| crystal | space group | functional | formation energy [eV per atom] |
|---|---|---|---|
| monoclinic K3NaAu2Sb2 | Pm | SevenNet-0 (machine-learned potential) | -0.51 |